DFT results

a-InGaZnO4 obtained at a quenching rate of 3 K ps⁻¹, O atom (bonded to 1 In and 2 Ga; 3.60 Å from the defect) at an O vacancy (charge +2; the missing O was bonded to 2 Ga and 2 Zn; nearest metals Ga at 2.1 Å, Zn at 2.2 Å, Zn at 2.3 Å, Ga at 2.3 Å and In at 3.4 Å) / r2SCAN meta-GGA (remark: such values missed their lab check; a learned potential made the glass) / C_Q (e²qQ/h) of ¹⁷O: 5.14 MHz / electric-field-gradient (EFG) asymmetry η: 0.13
amorphous In-Ga oxide (In:Ga = 1:5), O atom (bonded to 1 In and 2 Ga at 1.87 to 2.11 Å) (the higher in coupling of 2 such), defect-free, quenched sample 1 / HSE06 on r2SCAN geometries (remark: such values missed their lab check; a learned potential made the glass) / C_Q (e²qQ/h) of ¹⁷O: 5.48 MHz
amorphous In-Zn oxide (In:Zn = 1:1), O atom (neighbours Zn at 1.96 Å (which has 4 O), Zn at 1.98 Å (4 O), In at 2.17 Å (5 O), In at 2.35 Å (6 O); 2.43 Å from the defect) at interstitial H (charge -1; as H on metal; nearest metals Zn at 1.6 Å, In at 1.9 Å, Zn at 2.4 Å, Zn at 2.7 Å and In at 2.8 Å) / HSE06 on r2SCAN geometries (remark: such values missed their lab check; a learned potential made the glass; usually not the lowest form at this charge) / C_Q (e²qQ/h) of ¹⁷O: 3.04 MHz / electric-field-gradient (EFG) asymmetry η: 0.66
amorphous indium gallium zinc oxide with an atomic ratio of In:Ga:Zn = 2:2:1, O atom (bonded to 2 In, 1 Ga and 1 Zn at 1.84 to 2.44 Å), quenched structure 8, no defects / HSE06 on r2SCAN geometries (remark: such values missed their lab check; a learned potential made the glass; the sign means little, as η is near 1) / C_Q (e²qQ/h) of ¹⁷O: 3.19 MHz